Simulation summary

## Hf-Pd-Al compound Hf3PdAl3 (Cmcm)
r2SCAN results
number of 5d electrons per hafnium atom in filled states: 3.1
occupied Hf 5d band center relative to the Fermi level: -1.85 eV
number of 4d electrons per palladium atom in filled states: 9.2
occupied Pd 4d band center relative to the Fermi level: -4.28 eV
number of 3p electrons per aluminum atom in filled states: 2.3
occupied Al 3p band center relative to the Fermi level: -3.10 eV

## rubidium scandium protactinium telluride Rb3Sc3PaTe8 (R-3m)
r2SCAN+rVV10 results
mean Bader effective charge QB of Rb: 0.78 e
mean Bader effective charge QB of Sc: 1.72 e
mean Bader effective charge QB of Pa: 1.91 e
mean Bader effective charge QB of Te: -1.18 e

## AlTaW2O8 (P2/c)
r2SCAN+U shifted to the HSE06 gap results
RI (long-wavelength limit): 2.42
high-frequency dielectric constant ε∞: 5.85
optical constant n at 589 nm: 2.58
birefringence in the long-wavelength limit: 0.109
optical birefringence at 589 nm: 0.099
optical absorption edge at 1 μm⁻¹ (direct transitions only): 1.54 eV

## hexagonal-diamond Ge
r2SCAN results
Vzz at the Ge nucleus: 0.92 ×10²¹ V/m²
Ge quadrupolar asymmetry parameter ηQ: 0.00
modulus of the germanium nuclear quadrupole coupling e²Qq/h: 4.37 MHz
maximum germanium nuclear quadrupole resonance (NQR) frequency: 0.728 MHz

## Sc-Hf-Zn compound ScHfZn6 (Amm2)
r2SCAN results
Vzz at the Sc nucleus: -2.08 ×10²¹ V/m²
Sc quadrupolar asymmetry parameter ηQ: 0.42
modulus of the scandium nuclear quadrupole coupling e²Qq/h: 11.1 MHz
maximum scandium nuclear quadrupole resonance (NQR) frequency: 2.33 MHz
Vzz at the Hf nucleus: -12.6 ×10²¹ V/m²
Hf quadrupolar asymmetry parameter ηQ: 0.25

## FrHTe (Amm2)
r2SCAN+rVV10 shifted to the HSE06 gap results
RI at 589 nm (along a): 2.91
b-axis refractive index at 589 nm: 2.05
refractive index along the c axis at 589 nm: 2.02

## sodium strontium niobium oxide NaSr3NbO6 (R-3c)
r2SCAN shifted to the HSE06 gap results
optical absorption edge at 1 μm⁻¹ (direct transitions only): 5.10 eV
theoretical E_onset − Eg: 0.15 eV
optical absorption edge at 10 μm⁻¹ (direct transitions only): 5.25 eV
α_direct at λ = 589 nm: 0.00 per μm
limiting efficiency of a 0.5-micrometre-thick solar cell based on the direct absorption spectrum: 0.0 %

## Y2RhPdGa4 (Amm2)
r2SCAN results
cell volume per atom: 18.2 A^3/atom